KTlLiRhF6 [F-43m]
functional: PBEsol
static dielectric constant κ: 13

Zr3AlC2 MAX phase [P63/mmc], Zn substituting for Al, 1 in 6
functional: HSE06
substitution energy: 0.8 eV

Ru3Ir [Imm2], (100) surface, 5.4 Å film
functional: PBEsol
surface formation energy: 3.8 J m⁻²

In5Al2SiSb6 [P1], middle pair
functional: r2SCAN
a-axis length: 7.813 Å
lattice parameter b: 7.787 Å
c-axis lattice parameter: 16.15 Å
minimum Si–Si separation: 6.344 Å

BaSrNiO4 [Cmcm, no. 63]
functional: PET-OMat-S (machine-learned potential)
volume: 15 Å³ per atom

Ti2NbAl9 [Immm]
functional: r2SCAN+rVV10+SOC
remark: doubtful: it includes the strain energy of another functional's geometry
formation energy from the elements: -0.5 eV/atom

CaAlSiH(11-20) surface [P3m1, no. 156], 6.2 Å film
functional: LDA
VBM depth below vacuum: 4.4 eV

Ba2IrO4 [I4/mmm, no. 139], neutral missing oxygen atom (VO) (next to 1 Ir), 35-atom cell
functional: r2SCAN
electronic DOS in a window of about ±0.4 eV centered on the Fermi energy: 0.390 states/eV per atom

Hf2WTiO8 [C2, no. 5], neutral missing oxygen atom (VO) (next to 1 Hf, 1 Ti and 1 W), 36-atom cell
functional: PBEsol
electronic DOS in a window of about ±0.4 eV centered on the Fermi energy: 0.409 states/eV per atom
spin polarisation of the electronic states near the Fermi level: 45.01 %
total spin moment m_s of the cell: 4.263 μ_B
largest local magnetic moment (spin contribution): 0.608 μ_B

Pd5Si [Cmcm], neutral O interstitial, 36-atom cell, Pd-rich
functional: r2SCAN
energy of formation: 0.6 eV

Hf3Ti2Se8Te2 [Cm, no. 8], freestanding sheet, 2 layers
functional: rev-vdW-DF2
electronic DOS in a window of about ±0.2 eV centered on the Fermi energy: 0.229 states/eV per atom

VPt7(1 0 0) surface [I4/mmm, no. 139], 9.7 Å film
functional: PBEsol
WF: 5.5 eV

Pt4SSe5Te2 [P3m1], As substituting for Te (site 1 of 2), 1 in 6
functional: r2SCAN+D3(BJ)
substitution energy: 0.0 eV

Ti [C2/m, no. 12]
functional: LDA (VWN)
electronic DOS in a window of about ±0.4 eV centered on the Fermi energy: 1.525 states/eV per atom

BaGeP2(1 1 0) surface [I-42d, no. 122], 10.2 Å film
functional: r2SCAN+SOC
VBM depth below vacuum: 4.2 eV

NbMnRu2 [C2/m]
functional: LDA
electronic DOS in a window of about ±0.4 eV centered on the Fermi energy: 0.755 states/eV per atom
spin polarisation of the electronic states near the Fermi level: 12.46 %
largest local magnetic moment (spin contribution): 3.034 μ_B